HfPtAl (space group P-62c, #190), (11-22)-oriented surface, terminated by Pt over HfPt and, on the other side, terminated by PtAl over Hf
functional: r2SCAN
mean specific surface energy: 1.87 J/m²
directionally averaged mean tensile surface stress f: 2.1 N/m

Zr3Sn2Se8 (space group C2/m), Sb on Sn's site, in the growth that favours it most
functional: r²SCAN+rVV10 with HSE06 band edges
defect formation energy at mid-gap: 0.42 eV